DFT results

Compound  Case  Theory  Remark  out-of-plane IR intensity per cell [km/mol]
α-cristobalite SiO$_{2}$(101) with a single-silanol density of 4.9 nm⁻²  band of the bend of OH bonded to Si (one mode per cell) at the reacting site after the step O-H* + HfCp(NMe2)3 → O-Hf(NMe2)3* + CpH, computational cell 1.6 nm² in area  DFT-PBEsol  not checked against measurements; the product may have lower forms  18
otherwise H-terminated Si(110)  band of the symmetric Si-H stretch of SiH3 bonded to Si (one mode per cell) at the reacting site after the step Si2H6(g) → SiH3* + SiH3* (at two bonded surface atoms (bare Si and bare Ge)), computational cell 1.3 nm² in area  DFT-PBEsol  not checked against measurements; the product may have lower forms  6.2